Computed values

r2SCAN predicts that As1 F6 Na1 in Fm-3m has an energy of formation of -2.5 eV/atom.
r2SCAN, of the electrons alone, at long wavelengths gives LuNbN2 in P63/mmc a refractive index of 4.350 and a birefringence of 0.875.